1. a-InGaZnO4, Ga atom (bonded to 4 O; 3.93 Å from the defect) at interstitial H (charge -1; as H on metal; nearest metals Ga at 1.7 Å, Zn at 1.7 Å, Ga at 3.0 Å, In at 3.3 Å and Ga at 3.4 Å): HSE06 on r2SCAN geometries (remark: such values missed their lab check; a learned potential made the glass; the structure isn't a minimum in HSE06; usually not the lowest form at this charge) ⁷¹Ga C_Q 15.0 MHz
2. H atom transfer from adsorbed CH3CHNCH3 to the Al-terminated θ-CuAl2(001) surface, leaving CH3CNCH3*: rev-vdW-DF2 (remark: not checked against measurements) ΔE_rxn (species adsorbed separately) 0.78 eV
3. (110) facet of CsCl-type RuSi, Ru/Si-terminated, with adsorbed CO, 0.97 nm² of surface per periodic cell: RPBE//rev-vdW-DF2 (remark: not checked against measurements) ΔE_ads per adsorbate (mean, 12.3 nm^-2, negative = exothermic) -0.48 eV
4. fragmentation of gaseous GeO⁺ to Ge⁺ and neutral O: ωB97M-V//ωB97X-D3(BJ) (remark: not checked against measurements; unsure, as CCSD(T) disagrees) dissociation energy at 0 K 3.58 eV